- Na3OCl (space group Pm-3m), (210) surface, ending in Na2O over NaCl, from the bulk band edges: HSE06 ionization potential 4.81 eV